According to DFT-r2SCAN, hexagonal In3RhNi2Y3 (P-62m, no. 189) has a principal component of the electric field gradient at the rhodium site of 4.90 ×10²¹ V/m², a ηQ(Rh) of 0.00, a principal component of the electric field gradient at the indium site of 2.18 ×10²¹ V/m², a ηQ(In) of 0.41, a magnitude of the In quadrupole coupling constant of 40.6 MHz and a highest In NQR frequency of 6.68 MHz.

According to r²SCAN+rVV10, orthorhombic NaKTe (Pnma, no. 62) has a principal component of the electric field gradient at the potassium site of 0.90 ×10²¹ V/m², a ηQ(K) of 0.07, a magnitude of the K quadrupole coupling constant of 1.31 MHz, a highest K NQR frequency of 0.655 MHz, a principal component of the electric field gradient at the sodium site of 0.198 ×10²¹ V/m² and a ηQ(Na) of 0.13.